[rSCAN] AgCuO2 in Pmna (remark: doubtful: it includes the strain energy of another functional's geometry): total energy with respect to the Pmmm structure = 23.58 meV per atom